Computed values

* Al3B5N8 (P3m1): PET-OMAD-S (machine-learned potential) (remark: doubtful: it includes the strain energy of another functional's geometry) formation energy -0.62 eV per atom
* BaCa3Al2Nb2O12 (I4mm): DFT-PBEsol formation energy -3.00 eV per atom
* In10P8SbAs (Pm): PET-MAD-S 1.6+D3(BJ) (machine-learned potential) formation energy -0.33 eV per atom
* Hg2CrO4 (I4/mmm): DFT-PBEsol (remark: doubtful: it includes the strain energy of another functional's geometry) formation energy -0.83 eV per atom
* AuCu2 (P-3m1): DFT (LDA) (remark: doubtful: it includes the strain energy of another functional's geometry) formation energy 0.11 eV per atom
* LuScInN3 (Imm2): PET-OMAD-S (machine-learned potential) formation energy -1.15 eV per atom
* Ge4SSe2Te (Pm): rev-vdW-DF2 formation energy -0.22 eV per atom
* Pd2GeBi (Cm): DFT-PBE formation energy -0.24 eV per atom
* TaPtSe4 (P2/m): r2SCAN+rVV10 (remark: doubtful: it includes the strain energy of another functional's geometry) formation energy -0.55 eV per atom
* GeSb2S4 (R-3m): DFT (LDA) formation energy -0.15 eV per atom
* Tl3IrF6 (Fm-3m): DFT-PBEsol (remark: doubtful: it includes the strain energy of another functional's geometry) formation energy -1.54 eV per atom
* ordered W0.5Mo0.5Al5 (P312): DFT-PBEsol formation energy -0.20 eV per atom
* Tl2PbSnF6 (P4/mmm): DFT-PBEsol formation energy -1.93 eV per atom
* cubic perovskite KPbBr3: MACE-MPA-0 (machine-learned potential) formation energy -1.35 eV per atom
* CuGaO2 (P4mm): r2SCAN+D3(BJ) (remark: doubtful: it includes the strain energy of another functional's geometry) formation energy -0.82 eV per atom
* Cu2In2S3Se (C2): DFT-PBEsol formation energy -0.49 eV per atom